## tetragonal C2 Cr1 Ta1 (P4/mmm)
GGA-PBE results
magnetic moment per atom: 0.6 Bohr magnetons per atom